At the r2SCAN level, intermetallic YZrCo6 [R3m, rhombohedral] shows a ΔE_f of -0.09 eV/atom.